Simulation summary

crystal & space group & case & method & remark & maximum zone-center phonon frequency (no LO-TO splitting) [cm-1] \\
\hline
trigonal Sc$_{3}$Te$_{2}$Se & #164 & [0001] axis strained uniaxially by -4.5% & DFT-PBEsol & without LO-TO splitting & 244 \\